At the hybrid DFT (HSE06) level, Zn on Al's site near the interface of amorphous Al2O3 on amorphous InGa3Zn2O8 (1.5 Å into the amorphous Al2O3 from interface 1, at a site bonded to 4 O) (remark: one site in one model; the glass itself may hold the carrier; this method missed its lab check) shows a 0/-1 CTL referenced to the VBM of amorphous InGa3Zn2O8 of 0.73 eV, a thermodynamic transition level (0/-1), energy below the conduction band minimum of amorphous InGa3Zn2O8 of 2.13 eV, a 0/-1 CTL referenced to the VBM of amorphous Al2O3 of 0.45 eV and a thermodynamic transition level (0/-1), energy below the conduction band minimum of amorphous Al2O3 of 4.99 eV.
According to TASK, In on Hf's site near the interface of amorphous HfO2 on amorphous InGa3Zn2O8 (1.4 Å into the amorphous HfO2 from interface 2, at a site bonded to 6 O) (remark: one site in one model; a metastable level in HSE06; the glass itself may hold the carrier; involves a charge at which the stack's own anions bond to each other; not converged with the cell's size; the same calculation in HSE06 missed its lab check) has a +1/0 CTL referenced to the VBM of amorphous InGa3Zn2O8 of 0.10 eV.